With DD-RSH-CAM, we obtain for substitutional Hf on the Ga site in ordered Ga0.25Al0.75P (P-43m, no. 215) (an ordered alloy) a shortest Hf–P bond length, q = +1 of 2.48 Å and a Δr(Hf) from the lattice site, q = +1 of 0.02 Å.